Calculated properties

H2 on the (001) face of Al/Cu-terminated η2-CuAl in the b < c < a setting
functional: rev-vdW-DF2
adsorption zero-point energy difference, adsorbed minus free state: 0.04 eV
q_Bader(ads): -0.02 e
adsorption-induced work function change at a coverage of one adsorbate per 1.23 nm²: -0.01 eV
highest harmonic vibrational frequency of the adsorbate: 4264 1/cm

adsorbed SiH2Br2 on Sc–Si-terminated ScSi(010) (lattice constants ordered c < a < b)
functional: rev-vdW-DF2
remark: an adsorbate has partly split; some starts fell apart, so it may be short-lived
adsorption zero-point energy difference, adsorbed minus free state: -0.05 eV
q_Bader(ads): -1.50 e
adsorption-induced work function change at a coverage of one adsorbate per 1.16 nm²: 0.97 eV
highest harmonic vibrational frequency of the adsorbate: 2050 1/cm

SiF4 adsorbed on the TiSi2 (131) facet terminated by silicon and titanium (C54 structure, a axis shortest, c axis longest)
functional: rev-vdW-DF2
adsorption zero-point energy difference, adsorbed minus free state: 0.02 eV
q_Bader(ads): -0.07 e
adsorption-induced work function change at a coverage of one adsorbate per 1.11 nm²: -0.30 eV
highest harmonic vibrational frequency of the adsorbate: 1007 1/cm

Ru(acac)3 adsorbed on the Al/Ru termination of RuAl(110), acac: acetylacetonate
functional: rev-vdW-DF2
adsorption zero-point energy difference, adsorbed minus free state: -0.08 eV
q_Bader(ads): -2.10 e
adsorption-induced work function change at a coverage of one adsorbate per 1.77 nm²: -1.29 eV
highest harmonic vibrational frequency of the adsorbate: 3105 1/cm